Q: What does HSE06 give for B2 PdCu (space group Pm-3m)?
A: The density of states within about 0.2 eV of the Fermi level is 0.207 states/eV per atom and the mean Fermi velocity is 9.837 10⁵ m/s.

Q: What does PBEsol give for Y2Pt2Ag intermetallic (space group Immm) (same cell size and shape as Y2Pt2Cu) (remark: doubtful: the average over energy may be far from the value at the Fermi level itself, and can even change the other way)?
A: The density of states within about 0.2 eV of the Fermi level is 0.576 states/eV per atom.

Task: estimate the OFR2 result for Ti2Se3 (space group R-3c) (+1% biaxial strain in the (0001) plane, other dimensions held).
Answer: density of states within about 0.2 eV of the Fermi level 0.705 states/eV per atom, energy relative to the unstrained cell 1.680 meV/atom and mean in-plane stress, positive in tension 1.637 GPa

Q: What does SCAN+rVV10 give for Ca4ZnAl intermetallic (space group P4/mmm)?
A: The density of states within about 0.2 eV of the Fermi level is 0.743 states/eV per atom.

Task: estimate the AM05 result for HfNb3CN2 (space group Imm2).
Answer: density of states within about 0.2 eV of the Fermi level 0.449 states/eV per atom

Q: What does MS1 give for LiCu2BiS4 (space group I-42m) (-0.75% biaxial strain in the (001) plane)?
A: The density of states within about 0.2 eV of the Fermi level is 0.392 states/eV per atom.

Q: What does optB86b-vdW give for Mg5InGa intermetallic (space group P4/mmm) (remark: doubtful: the k-mesh, or the interpolation on it, may be too coarse)?
A: The density of states within about 0.2 eV of the Fermi level is 0.340 states/eV per atom.

Task: estimate the optB86b-vdW result for Pd2Ag2Zn intermetallic (space group I4/mmm).
Answer: density of states within about 0.2 eV of the Fermi level 0.246 states/eV per atom

Task: estimate the HSE12s result for silver arsenide (AgAs) (space group P-3m1).
Answer: density of states within about 0.2 eV of the Fermi level 0.319 states/eV per atom and mean Fermi velocity 7.907 10⁵ m/s

Task: estimate the optB88-vdW result for barium strontium copper arsenide (BaSrCu2As2) (space group P-3m1).
Answer: density of states within about 0.2 eV of the Fermi level 0.106 states/eV per atom

Task: estimate the r2SCAN-L result for gamma′-Pt3Al (biaxially strained by -0.8% in the (110) plane).
Answer: density of states within about 0.2 eV of the Fermi level 0.711 states/eV per atom, mean Fermi velocity 3.851 10⁵ m/s, energy relative to the unstrained cell 2.428 meV/atom and mean in-plane stress, positive in tension -3.056 GPa

Q: What does PBEsol give for CaZr2Ir2 (space group I4/mmm) (-3% biaxial strain in the (001) plane)?
A: The density of states within about 0.2 eV of the Fermi level is 0.637 states/eV per atom, the energy relative to the unstrained cell is 20.57 meV/atom and the mean in-plane stress, positive in tension is -5.300 GPa.

Q: What does r2SCAN give for Mg6CuAg intermetallic (space group I4/mmm)?
A: The density of states within about 0.2 eV of the Fermi level is 0.301 states/eV per atom.

Q: What does PBEsol give for praseodymium gold germanide (PrAuGe) (space group P6_3mc)?
A: The density of states within about 0.2 eV of the Fermi level is 2.433 states/eV per atom, the spin polarisation near the Fermi level is 96.11 % and the largest spin moment on one atom is 1.951 μB.

Task: estimate the HSE06 result for yttrium scandium indium oxide (Y2ScInO) (space group P4/mmm).
Answer: density of states within about 0.2 eV of the Fermi level 0.603 states/eV per atom

Q: What does WC give for hafnium vanadium carbide (HfV3C4) (space group Pm-3m)?
A: The density of states within about 0.2 eV of the Fermi level is 0.533 states/eV per atom.

Task: estimate the HISS result for PtAg intermetallic (space group R-3m) (same cell size and shape as PtPd).
Answer: density of states within about 0.2 eV of the Fermi level 0.274 states/eV per atom and mean Fermi velocity 11.89 10⁵ m/s

Task: estimate the PBEsol result for full-Heusler ScAu2Al.
Answer: density of states within about 0.2 eV of the Fermi level 0.449 states/eV per atom, mean Fermi velocity 7.041 10⁵ m/s, Drude plasma energy (mean over directions) 6.166 eV and resistivity times mean free path, ρλ (mean over directions) 10.12 10⁻¹⁶ Ω m²

Task: estimate the LDA result for Ti5TaIr2 intermetallic (space group P-4m2).
Answer: density of states within about 0.2 eV of the Fermi level 1.229 states/eV per atom

Task: estimate the PBEsol result for hafnium zirconium carbide (Hf3ZrC4) (space group P4/mmm).
Answer: density of states within about 0.2 eV of the Fermi level 0.145 states/eV per atom

Q: What does PBEsol give for manganese germanide (Mn2Ge) (space group P6_3/mmc) (sheared by +3% between the [0001] and [11-20] axes)?
A: The density of states within about 0.2 eV of the Fermi level is 0.936 states/eV per atom, the spin polarisation near the Fermi level is -19.17 %, the largest spin moment on one atom is 2.159 μB, the energy relative to the unstrained cell is 1.012 meV/atom and the shear stress is 0.954 GPa.

Task: estimate the LDA result for BaSrCu4 (space group Immm).
Answer: density of states within about 0.2 eV of the Fermi level 0.411 states/eV per atom

Q: What does r2SCAN+rVV10 give for ZrWSe2Te2 (space group P-6m2)?
A: The density of states within about 0.2 eV of the Fermi level is 0.639 states/eV per atom.

Task: estimate the HISS result for titanium antimonide (TiSb2) (space group P4/nmm).
Answer: density of states within about 0.2 eV of the Fermi level 0.336 states/eV per atom

Q: What does HSE06 give for strontium titanium niobium oxide (Sr2TiNbO6) (space group I4/m) (uniaxially strained by +1% along [110])?
A: The density of states within about 0.2 eV of the Fermi level is 0.191 states/eV per atom.

Task: estimate the WC result for barium gold phosphide (BaAuP) (space group P6_3/mmc).
Answer: density of states within about 0.2 eV of the Fermi level 0.102 states/eV per atom

Task: estimate the HSE06 result for BaCaZn intermetallic (space group P4/nmm).
Answer: density of states within about 0.2 eV of the Fermi level 0.876 states/eV per atom, shear modulus (Hill average) 11.40 GPa, Young's modulus (Hill average) 27.98 GPa, elastic constant C11 37.24 GPa, elastic constant C12 6.88 GPa and elastic constant C13 9.78 GPa

Q: What does optB88-vdW give for Y2AsTe (space group R-3m)?
A: The density of states within about 0.2 eV of the Fermi level is 0.397 states/eV per atom and the mean Fermi velocity is 5.794 10⁵ m/s.

Q: What does r2SCAN give for LaPdGaN (space group P4/nmm)?
A: The density of states within about 0.2 eV of the Fermi level is 0.309 states/eV per atom.

Task: estimate the v2-sregTM result for In2NAs (space group P-4m2) (-2.4% biaxial strain in the (001) plane, other dimensions held).
Answer: density of states within about 0.2 eV of the Fermi level 0.194 states/eV per atom and mean Fermi velocity 2.975 10⁵ m/s

Task: estimate the r2SCAN+SOC result for niobium vanadium tungsten silicide (NbVWSi6) (space group Fmm2).
Answer: density of states within about 0.2 eV of the Fermi level 0.298 states/eV per atom

Q: What does HSE06 give for MnAu2Ga intermetallic (space group Fm-3m) (uniaxial [110] strain of +2.4%, laterally clamped)?
A: The density of states within about 0.2 eV of the Fermi level is 0.276 states/eV per atom, the spin polarisation near the Fermi level is -15.69 %, the largest spin moment on one atom is 4.529 μB, the energy relative to the unstrained cell is 3.821 meV/atom and the uniaxial stress, positive in tension is 3.017 GPa.